Calculated properties

Cr3Sn (P63/mmc) | DFT-PBEsol | electronic DOS in a window of about ±0.4 eV centered on the Fermi energy: 1.177 states/eV per atom
L12 Pt3Pb (Pm-3m, cubic) | RPA@r²SCAN | E_form: -0.17 eV atom⁻¹
HfVFeNi intermetallic (P4mm, tetragonal) | PET-OMat-S (machine-learned potential) | E_form: -0.20 eV atom⁻¹
FeCo2Ir2ZnGa2 (P4/mmm), 2 + 2 superlattice | DFT (LDA) | mean atomic volume: 12.0 Å³/atom
ScInTeSe (Pm, monoclinic), 1 + 1 superlattice | PET-OMat-S (machine-learned potential) | mean atomic volume: 28.7 Å³/atom
Rb2SrCaAsP (Pm, monoclinic), 2 + 2 superlattice | DFT (r2SCAN) | harmonic average of the effective mass of holes over crystal directions: 1.118 m0 | Hill shear modulus: 10.08 GPa | E_VRH: 26.25 GPa | Voigt-Reuss-Hill Poisson ratio ν_VRH: 0.302 | longitudinal wave velocity of the polycrystalline aggregate: 3.394 km s⁻¹ | transverse sound velocity vt of the polycrystalline aggregate: 1.809 km s⁻¹
Nb4Pt intermetallic (R-3m, rhombohedral) | PBEsol+DMFT | largest paramagnetic-state d-shell local moment at long times: 0.132 μB | maximum instantaneous local moment of a d shell: 1.744 μB | quasiparticle mass enhancement: 1.108
Mg2PdCu3 intermetallic (R-3m, rhombohedral) | MN12-SX | calculated band-gap energy: 0.00 eV